Simulation summary

With HSE06 (partly with r²SCAN force constants) + T-matrix and Boltzmann transport, we obtain for Hf incorporated on the Ga sublattice in ZnInGaO$_4$ in No. 160 (ordered structure, +1 charge state, defect concentration 1×10²⁰ cm⁻³, electron-phonon scattering neglected) (remark: the same calculation in r2SCAN missed its lab check on dopants that give free carriers; the defect's scattering is probably a little low; the real, disordered material conducts heat much less well) a lattice thermal conductivity at 300 K (perpendicular to c) of 23.5 W/(m K) and a lattice thermal conductivity at 300 K (along c) of 17.5 W/(m K).

Calculations on As incorporated on the P sublattice in zinc-blende BP in No. 216 (neutral defects at 1e20 cm⁻³) with r²SCAN + T-matrix and Boltzmann transport (remark: this method missed its lab check) yield a lattice thermal conductivity at 300 K (free paths limited by boundaries to 20 nm) of 27.9 W/(m K), a lattice thermal conductivity at 300 K (free paths limited by boundaries to 100 nm) of 63.3 W/(m K) and a lattice thermal conductivity at 300 K (free paths limited by boundaries to 1000 nm) of 114 W/(m K).

Calculations on Zr incorporated on the C sublattice in beta-SiC (+2 charge state, Zr relaxes to an interstitial-like position next to the vacated site, phonon scattering by free carriers not included) with PBEsol (partly with r²SCAN force constants) + T-matrix and Boltzmann transport (remark: the same calculation in r2SCAN missed its lab check on dopants that give free carriers; the defect's scattering is probably a little low; may not be converged in the phonon mesh; from a small supercell, whose images affect the defect strongly) yield a lattice thermal conductivity at 300 K (1e17 defects/cm³) of 477 W/(m K), a lattice thermal conductivity at 300 K (1e18 defects/cm³) of 440 W/(m K), a lattice thermal conductivity at 300 K (1e19 defects/cm³) of 310 W/(m K) and a lattice thermal conductivity at 300 K (1e20 defects/cm³) of 141 W/(m K).

With HSE06 (partly with r²SCAN force constants) + T-matrix and Boltzmann transport, we obtain for Cu incorporated on the Mg sublattice in MgO (-1 charge state, excluding phonon scattering by free carriers) (remark: the same calculation in r2SCAN missed its lab check on dopants that give free carriers; the defect's scattering is probably a little low) a lattice thermal conductivity at 300 K (1e17 defects/cm³) of 54.8 W/(m K), a lattice thermal conductivity at 300 K (1e18 defects/cm³) of 54.7 W/(m K), a lattice thermal conductivity at 300 K (1e19 defects/cm³) of 53.1 W/(m K), a lattice thermal conductivity at 300 K (1e20 defects/cm³) of 44.5 W/(m K) and a lattice thermal conductivity at 300 K (1e21 defects/cm³) of 23.0 W/(m K).

Calculations on F incorporated on the O sublattice in sapphire (Al$_2$O$_3$) (charge state +1, free-carrier scattering neglected, defect concentration 1 × 10²⁰ cm⁻³, directionally averaged) with PBEsol (partly with r²SCAN force constants) + T-matrix and Boltzmann transport (remark: the same calculation in r2SCAN missed its lab check on dopants that give free carriers) yield a lattice thermal conductivity at 300 K (with only the defect's mass change) of 36.4 W/(m K).

With PBEsol (partly with r²SCAN force constants) + T-matrix and Boltzmann transport, we obtain for Be incorporated on the Al sublattice in zinc-blende AlP in No. 216 (-1 charge state, 1 × 10²⁰ defects per cm³, excluding phonon scattering by free carriers) (remark: the same calculation in r2SCAN missed its lab check on dopants that give free carriers) a lattice thermal conductivity at 300 K (with only the defect's mass change) of 73.5 W/(m K).

With HSE06 (partly with r²SCAN force constants) + T-matrix and Boltzmann transport, we obtain for a substitutional F dopant in Si (+1 charge state, F displaced from the lattice site on relaxation, without phonon–carrier scattering) (remark: the same calculation in r2SCAN missed its lab check on dopants that give free carriers; from a small supercell, whose images affect the defect strongly; rough, as an atom is too loosely held to be harmonic; rough, as it relaxed to another structure than r2SCAN's; that move may be an artifact of one k-point; rough, as its distortion may be an artifact of one k-point) a lattice thermal conductivity at 300 K (1e17 defects/cm³) of 168 W/(m K), a lattice thermal conductivity at 300 K (1e18 defects/cm³) of 147 W/(m K), a lattice thermal conductivity at 300 K (1e19 defects/cm³) of 91.3 W/(m K) and a lattice thermal conductivity at 300 K (1e20 defects/cm³) of 30.9 W/(m K).

With HSE06 (partly with r²SCAN force constants) + T-matrix and Boltzmann transport, we obtain for a substitutional Mn dopant in C in No. 227 (q = +1, S = 2/2, without phonon–carrier scattering, n$_{def}$ = 1×10²⁰ cm⁻³) (remark: the same calculation in r2SCAN missed its lab check on dopants that give free carriers; leaves out scattering by the defect's spin or reorientation; from a small supercell, whose images affect the defect strongly) a lattice thermal conductivity at 300 K (free paths limited by boundaries to 20 nm) of 64.0 W/(m K), a lattice thermal conductivity at 300 K (free paths limited by boundaries to 100 nm) of 174 W/(m K) and a lattice thermal conductivity at 300 K (free paths limited by boundaries to 1000 nm) of 336 W/(m K).

With r²SCAN + T-matrix and Boltzmann transport, we obtain for N on As's site in zinc-blende GaAs in F-43m (neutral) (remark: this method missed its lab check) a lattice thermal conductivity at 300 K (1e17 defects/cm³) of 42.5 W/(m K), a lattice thermal conductivity at 300 K (1e18 defects/cm³) of 42.3 W/(m K), a lattice thermal conductivity at 300 K (1e19 defects/cm³) of 40.5 W/(m K), a lattice thermal conductivity at 300 K (1e20 defects/cm³) of 31.4 W/(m K) and a lattice thermal conductivity at 300 K (1e21 defects/cm³) of 16.5 W/(m K).

Calculations on Ta on In's site in zinc-blende InAs in F-43m (charge +2, no free-carrier scattering, 1e20 defects/cm³) with HSE06 (partly with r²SCAN force constants) + T-matrix and Boltzmann transport (remark: the same calculation in r2SCAN missed its lab check on dopants that give free carriers; the defect's scattering is probably a little low; the change in the bonds probably reaches beyond the atoms calculated; from a small supercell, whose images affect the defect strongly) yield a lattice thermal conductivity at 300 K (with only the defect's force-constant change) of 14.9 W/(m K).

With PBEsol (partly with r²SCAN force constants) + T-matrix and Boltzmann transport, we obtain for Cr incorporated on the B sublattice in c-BN (q = +1, S = 2/2, without phonon–carrier scattering, n$_{def}$ = 1×10²⁰ cm⁻³) (remark: the same calculation in r2SCAN missed its lab check on dopants that give free carriers; leaves out scattering by the defect's spin or reorientation; from a small supercell, whose images affect the defect strongly) a lattice thermal conductivity at 300 K (with only the defect's mass change) of 400 W/(m K).

With HSE06 (partly with r²SCAN force constants) + T-matrix and Boltzmann transport, we obtain for Pb incorporated on the In sublattice in InP (+1 charge state, 1 × 10²⁰ defects per cm³, excluding phonon scattering by free carriers) (remark: the same calculation in r2SCAN missed its lab check on dopants that give free carriers; the defect's scattering is probably a little low) a lattice thermal conductivity at 300 K (with only the defect's force-constant change) of 62.2 W/(m K).

With HSE06 (partly with r²SCAN force constants) + T-matrix and Boltzmann transport, we obtain for Sc incorporated on the Si sublattice in β-Si$_3$N$_4$ (-1 charge state, 1 × 10²⁰ defects per cm³, excluding phonon scattering by free carriers) (remark: the same calculation in r2SCAN missed its lab check on dopants that give free carriers; the defect's scattering is probably a little low; this method makes the pure crystal's conductivity far too high) a lattice thermal conductivity at 300 K (perpendicular to c) of 64.2 W/(m K) and a lattice thermal conductivity at 300 K (along c) of 115 W/(m K).

With HSE06 (partly with r²SCAN force constants) + T-matrix and Boltzmann transport, we obtain for Be on Zn's site in zinc-blende ZnSe in F-43m (neutral, 1e20 defects/cm³) (remark: the same calculation in r2SCAN missed its lab check; a lower structure may have been missed; this charge state may not be the stable one) a lattice thermal conductivity at 300 K (free paths limited by boundaries to 20 nm) of 3.71 W/(m K), a lattice thermal conductivity at 300 K (free paths limited by boundaries to 100 nm) of 7.10 W/(m K) and a lattice thermal conductivity at 300 K (free paths limited by boundaries to 1000 nm) of 11.7 W/(m K).

Calculations on Ta on Hf's site in monoclinic HfO2 in P21/c (charge +1, no free-carrier scattering, 1e20 defects/cm³, axes a < b < c) with HSE06 (partly with r²SCAN force constants) + T-matrix and Boltzmann transport (remark: the same calculation in r2SCAN missed its lab check on dopants that give free carriers; the defect's scattering is probably a little low; the change in the bonds probably reaches beyond the atoms calculated; the host's anharmonic force constants fit less well than usual) yield a lattice thermal conductivity at 300 K (along a) of 13.2 W/(m K), a lattice thermal conductivity at 300 K (along b) of 14.0 W/(m K) and a lattice thermal conductivity at 300 K (perpendicular to a and b) of 11.2 W/(m K).

Calculations on interstitial Li in wurtzite AlN in P63mc (charge +1, no free-carrier scattering, 1e20 defects/cm³) with PBEsol (partly with r²SCAN force constants) + T-matrix and Boltzmann transport (remark: the same calculation in r2SCAN missed its lab check on dopants that give free carriers; the defect's scattering is probably a little low) yield a lattice thermal conductivity at 300 K (perpendicular to c) of 223 W/(m K) and a lattice thermal conductivity at 300 K (along c) of 206 W/(m K).

With HSE06 (partly with r²SCAN force constants) + T-matrix and Boltzmann transport, we obtain for B incorporated on the As sublattice in AlAs (-2 charge state, 1 × 10²⁰ defects per cm³, excluding phonon scattering by free carriers) (remark: the same calculation in r2SCAN missed its lab check on dopants that give free carriers) a lattice thermal conductivity at 300 K (with only the defect's mass change) of 58.3 W/(m K).

With PBEsol (partly with r²SCAN force constants) + T-matrix and Boltzmann transport, we obtain for N on O's site in beta-Ga2O3 in C2/m (threefold (two tetrahedral Ga neighbors) O site, charge +1, N relaxed off the site, no free-carrier scattering, 1e20 defects/cm³, axes b < c < a) (remark: the same calculation in r2SCAN missed its lab check on dopants that give free carriers; the defect's scattering is probably a little low) a lattice thermal conductivity at 300 K (along a) of 11.7 W/(m K), a lattice thermal conductivity at 300 K (along b) of 18.7 W/(m K) and a lattice thermal conductivity at 300 K (perpendicular to a and b) of 15.1 W/(m K).

With PBEsol (partly with r²SCAN force constants) + T-matrix and Boltzmann transport, we obtain for Pd on Ge's site in diamond-cubic Ge in Fd-3m (neutral, 1e20 defects/cm³) (remark: the same calculation in r2SCAN missed its lab check; the change in the bonds probably reaches beyond the atoms calculated; rough, as its electronic state depends on the k-points; the host's gap nearly or wholly closes in this functional; rough, as an atom is too loosely held to be harmonic; the force constants are rough) a lattice thermal conductivity at 300 K (with only the defect's mass change) of 46.7 W/(m K) and a lattice thermal conductivity at 300 K (with only the defect's force-constant change) of 15.5 W/(m K).

Calculations on H incorporated on the Sb sublattice in AlSb (-2 charge state, H relaxes to an interstitial-like position next to the vacated site, phonon scattering by free carriers not included) with r²SCAN + T-matrix and Boltzmann transport (remark: this method missed its lab check on dopants that give free carriers; the defect's scattering is probably a little low; rough, as it's largely extrapolated to long waves; rough, as an atom is too loosely held to be harmonic) yield a lattice thermal conductivity at 300 K (1e21 defects/cm³) of 1.95 W/(m K).

With HSE06 (partly with r²SCAN force constants) + T-matrix and Boltzmann transport, we obtain for Au on Ga's site in wurtzite GaN in P63mc (charge +1, 3 unpaired electrons, no free-carrier scattering, 1e20 defects/cm³, averaged over directions) (remark: the same calculation in r2SCAN missed its lab check on dopants that give free carriers; the defect's scattering is probably a little low; leaves out scattering by the defect's spin or reorientation; from a small supercell, whose images affect the defect strongly) a lattice thermal conductivity at 300 K (free paths limited by boundaries to 20 nm) of 16.3 W/(m K), a lattice thermal conductivity at 300 K (free paths limited by boundaries to 100 nm) of 33.1 W/(m K) and a lattice thermal conductivity at 300 K (free paths limited by boundaries to 1000 nm) of 52.8 W/(m K).

Calculations on Cd incorporated on the Zn sublattice in ZnTe (neutral defects at 1e20 cm⁻³) with HSE06 (partly with r²SCAN force constants) + T-matrix and Boltzmann transport (remark: the same calculation in r2SCAN missed its lab check; a lower structure may have been missed; this charge state may not be the stable one) yield a lattice thermal conductivity at 300 K (free paths limited by boundaries to 20 nm) of 2.64 W/(m K), a lattice thermal conductivity at 300 K (free paths limited by boundaries to 100 nm) of 5.40 W/(m K) and a lattice thermal conductivity at 300 K (free paths limited by boundaries to 1000 nm) of 10.4 W/(m K).

With r²SCAN + T-matrix and Boltzmann transport, we obtain for As incorporated on the O sublattice in wurtzite BeO (-1 charge state, 1 × 10²⁰ defects per cm³, excluding phonon scattering by free carriers) (remark: this method missed its lab check on dopants that give free carriers; the defect's scattering is probably a little low; the change in the bonds probably reaches beyond the atoms calculated) a lattice thermal conductivity at 300 K (perpendicular to c) of 130 W/(m K) and a lattice thermal conductivity at 300 K (along c) of 140 W/(m K).